Simulation summary

crystal & case & theory & remark & Fermi level above the conduction band edge (undoped host with as many electrons in jellium) [eV] \\
\hline
Sb-substituted diamond (Fd-3m, Sb/(Sb+C) = 3.12%, Sb content 5.5×10²¹ cm⁻³) & periodic dopants in charge state q = 0, undoped lattice parameters from r2SCAN, w/o SOC & HSE06 on r2SCAN geometries & not checked against measurements & 0.670 \\